{"compound": "Si(110) surface with all other sites capped by H", "system": "band of the antisymmetric Ge-Cl stretch of Cl bonded to Ge (2 modes per cell) at the reacting site after the step GeCl4(g) → GeCl3* + Cl* (at two bonded surface atoms (bare Si and bare Si)), computational cell 1.3 nm² in area", "method": "PBEsol", "remark": "the product may have lower forms", "harmonic wavenumber (intensity-weighted mean) [cm-1]": 388}
{"compound": "4H-carborundum", "system": "vacancy-P pair (VSi–PSi), 4H polytype, charge -2, C1 but nearly Cs symmetry, local vibrational mode: the highest of 3 found about its light atoms, mainly a stretch of C-P", "method": "r²SCAN", "harmonic wavenumber [cm-1]": 1033, "harmonic wavenumber (¹³C in place of ¹²C at a C 1.69 Å from the defect's P) [cm-1]": 1006}
{"compound": "InGaZnO₄ (amorphous, surface OH: 6.9 nm⁻²)", "system": "band of the symmetric C-H stretch of CH3 bonded to C (2 modes per cell) at the reacting site after the step O-AlMe(OiPr)* + H2O → O-Al(OH)(OiPr)* + CH4 (earlier: AlMe2(OiPr) monomer binds at O-H and loses Me as CH4), computational cell 1.2 nm² in area", "method": "r2SCAN+rVV10", "remark": "such values missed their lab check in r2SCAN+rVV10; one small patch, and a learned potential made the glass; the product may have lower forms", "harmonic wavenumber (intensity-weighted mean) [cm-1]": 3006, "anharmonic wavenumber (Morse estimate) [cm-1]": 2880, "harmonic wavenumber with D in place of H [cm-1]": 2160}
{"compound": "low-cristobalite SiO₂(101) (single-silanol coverage: 4.9 nm⁻²)", "system": "band of the bend of OH bonded to Hf and Si (one mode per cell) at the reacting site before the step O-HfBr3* + H → O-HfBr2* + HBr (earlier: HfBr4 binds at O-H and loses Br as HBr), computational cell 1.6 nm² in area", "method": "PBEsol", "remark": "such values missed their lab check in r2SCAN+rVV10", "harmonic wavenumber [cm-1]": 1161}
{"compound": "wurtzite GaN", "space_group": "P63mc", "system": "Be on Ga's site next to interstitial Be, charge +1, Cs symmetry, local vibrational mode: the 3rd highest of 10", "method": "HSE06 at r2SCAN's lattice", "remark": "may lie within the host's longitudinal optical band", "harmonic wavenumber [cm-1]": 766}
{"compound": "bare Ag(111)", "system": "band of the rock of CH3 bonded to Si (mixed with the antisymmetric Si-C stretch of CH3 bonded to Si; the 2nd highest in wavenumber of 3 such; 2 modes per cell) at the reacting site after the step SiMe3(NMe2) → SiMe3* + NMe2*, 1.2 nm² cell", "method": "rev-vdW-DF2", "remark": "such values missed their lab check in r2SCAN+rVV10; the product may have lower forms", "harmonic wavenumber (intensity-weighted mean) [cm-1]": 713}
{"compound": "β-trisilicon tetranitride", "space_group": "P6₃/m", "system": "P-B pair (PSi–BSi), charge +1, C1 symmetry, local vibrational mode: the highest of 2 found about its light atoms, in a phonon gap", "method": "RPBE at r2SCAN's lattice", "remark": "its lab check passed, but had no case like this; the defect has a further local mode, which wasn't calculated", "harmonic wavenumber (84-site cell, one k-point) [cm-1]": 813}
{"compound": "zinc telluride (ZnTe)", "system": "H-vacancy pair (Hᵢ–v_{Zn}), charge -1, C3v symmetry, local vibrational mode: the highest of 2, mainly a stretch of Te-H", "method": "RPBE at r2SCAN's lattice", "harmonic wavenumber (64-site cell, one k-point) [cm-1]": 1896}
{"compound": "hexagonal lanthanum(III) oxide", "space_group": "P-3m1", "system": "H-vacancy pair (Hᵢ–v_{La}), charge -2, C1 but nearly Cs symmetry, local vibrational mode: the 2nd highest of 3, a bend or wag of H across its bond to O", "method": "HSE06 at r2SCAN's lattice", "harmonic wavenumber [cm-1]": 639}
{"compound": "hexagonal germanium oxide", "system": "P substituting for Ge (PGe), charge +1, C2 symmetry, local vibrational mode: the 2nd highest of 9, mainly a stretch of O-P", "method": "PBEsol at r2SCAN's lattice", "remark": "its lab check passed, but had no case like this", "harmonic wavenumber [cm-1]": 1047}
{"compound": "AlN(10-10) with NH₂ and H coadsorbed one per site on all first-layer Al and N atoms respectively", "system": "band of the antisymmetric N-H stretch of NH2 bonded to Al and Hf (one mode per cell) at the reacting site before the step N-H* + N-Hf(NH2)3* → (N)2Hf(NH2)2* + NH3 (earlier: HfCl4 binds at N-H and loses Cl as HCl, then NH3 replaces the grafted group's Cl with NH2, releasing HCl (three times)), computational cell 0.9 nm² in area", "method": "rev-vdW-DF2", "harmonic wavenumber [cm-1]": 3398}
{"compound": "adsorbate-free β-Ga₂O₃(010) surface", "system": "gain peak (mostly the antisymmetric deformation of CH3 bonded to Si; the lower in wavenumber of 2 such) in the infrared difference spectrum (after less before, reacting groups only, field normal to the surface, 20 cm-1 line width) of the step SiMe3(NMe2) → SiMe3* + NMe2*, computational cell 1.4 nm² in area", "method": "r2SCAN+rVV10", "remark": "such values missed their lab check in r2SCAN+rVV10; the product may have lower forms", "harmonic wavenumber [cm-1]": 1442}
{"compound": "pristine Ru(0001)", "system": "band of the C-C stretch of CH bonded to two C and Ru (mixed with the bend of CH bonded to two C and Ru; the highest in wavenumber of 3 such; 2 modes per cell) at the reacting site before the step C5H5* → C5H4* + H* (earlier: Cp is adsorbed alone), computational cell 1.0 nm² in area", "method": "rev-vdW-DF2", "remark": "such values missed their lab check in r2SCAN+rVV10", "harmonic wavenumber (intensity-weighted mean) [cm-1]": 1273}
{"compound": "pristine Al(111)", "system": "band of the Al-N stretch of N bonded to Al and two C (mixed with the symmetric N-C stretch of CH3 bonded to N; one mode per cell) at the reacting site after the step SiMe3(NMe2) → SiMe3* + NMe2*, computational cell 1.1 nm² in area", "method": "rev-vdW-DF2", "remark": "such values missed their lab check in r2SCAN+rVV10; the product may have lower forms", "harmonic wavenumber [cm-1]": 566}
{"compound": "indium(III) phosphide (InP)", "system": "P-P pair (PIn–PIn), charge -2, C1 symmetry, local vibrational mode: the highest of 10 found about its light atoms, shared by the defect's P and P", "method": "PBEsol at r2SCAN's lattice", "remark": "further local modes may be missing", "harmonic wavenumber (64-site cell, one k-point) [cm-1]": 480}
{"compound": "bixbyite indium sesquioxide", "space_group": "Ia-3", "system": "Si-Ge pair (SiIn–GeIn), charge +2, C1 symmetry, local vibrational mode: the 2nd highest of 5 found about its light atoms, mainly a stretch of O-Si", "method": "RPBE at r2SCAN's lattice", "remark": "its lab check passed, but had no case like this", "harmonic wavenumber [cm-1]": 753}
{"compound": "α-Al₂O₃(0001) (hydroxylated, bridging OH: 15.3 nm⁻²)", "system": "band of the C-H stretch of CH bonded to two C (5 modes per cell) at the reacting site after the step O-H* + SiPh(OMe)3 → O-SiPh(OMe)2* + MeOH, computational cell 1.4 nm² in area", "method": "rev-vdW-DF2", "remark": "such values missed their lab check in r2SCAN+rVV10; the product may have lower forms", "harmonic wavenumber (intensity-weighted mean) [cm-1]": 3080}
{"compound": "cubic yttrium(III) oxide", "space_group": "Ia-3", "system": "H-Si pair (Hᵢ–Si_{Y}), charge 0, C3 symmetry, local vibrational mode: the 2nd highest of 4, a bend or wag of H across its bond to Si, 2-fold degenerate", "method": "RPBE at r2SCAN's lattice", "remark": "the structure may be metastable in r2SCAN", "harmonic wavenumber [cm-1]": 891}
{"compound": "pristine Mo(110)", "system": "band of the antisymmetric stretch of H bonded to Mo and Si (mixed with the symmetric stretch of H bonded to Mo and Si; the lower in wavenumber of 2 such; one mode per cell) at the reacting site before the step SiH2Cl* → SiH2* + Cl* (earlier: SiH2Cl2 dissociates at its bond to Cl), computational cell 1.1 nm² in area", "method": "rev-vdW-DF2", "remark": "such values missed their lab check in r2SCAN+rVV10", "harmonic wavenumber [cm-1]": 1008}
{"compound": "hydroxylated m-HfO₂(001) with 7.6 bridging OH/nm²", "system": "band of the bend of OH bonded to two Hf (mixed with the antisymmetric Hf-O stretch of O bonded to three Hf; the 4th highest in wavenumber of 4 such; one mode per cell) at the reacting site after the step O-H* + O-HfCl3* → (O)2HfCl2* + HCl (earlier: HfCl4 binds at O-H and loses Cl as HCl; one surface proton had also moved), computational cell 1.1 nm² in area", "method": "PBEsol", "remark": "such values missed their lab check in r2SCAN+rVV10; the product may have lower forms", "harmonic wavenumber [cm-1]": 730}
{"compound": "pristine Ir(111)", "system": "band of the skeletal bend at N bonded to two C and two Ir (mixed with the skeletal bend at Ir bonded to 9 Ir and N; the 3rd highest in wavenumber of 3 such; one mode per cell) at the reacting site after the step Hf(NMe2)4 → Hf(NMe2)3* + NMe2*, computational cell 1.0 nm² in area", "method": "PBEsol", "remark": "such values missed their lab check in r2SCAN+rVV10; the product may have lower forms", "harmonic wavenumber [cm-1]": 331}
{"compound": "2×1 reconstruction of clean Si₀.₅Ge₀.₅(001)", "system": "band of the antisymmetric deformation of SiH3 bonded to Si (2 modes per cell) at the reacting site after the step Si2H6(g) → Si2H5* + H* (at the two atoms of one dimer (bare Si and bare Si)), computational cell 2.5 nm² in area", "method": "PBEsol", "remark": "the product may have lower forms", "harmonic wavenumber (intensity-weighted mean) [cm-1]": 875}
{"compound": "2H-MoS2", "space_group": "P63/mmc", "system": "F on S's site next to O on S's site, 2H polytype, at the measured lattice, charge -1, Cs symmetry, local vibrational mode: the 3rd highest of 4", "method": "PBEsol", "remark": "may lie within the host's longitudinal optical band", "harmonic wavenumber [cm-1]": 485}
{"compound": "ordered Hf₀.₅Zr₀.₅O₂", "space_group": "Pc", "system": "N-Ga pair (NO–GaHf), polar orthorhombic phase, Hf and Zr in alternate (001) planes, charge +3, at a 3-fold site of O, C1 symmetry, local vibrational mode: the 2nd highest of 2 found about its light atoms, an asymmetric O-N-O stretch", "method": "HSE06 at r2SCAN's lattice", "remark": "its lab check passed, but had no case like this; further local modes may be missing", "harmonic wavenumber [cm-1]": 1096}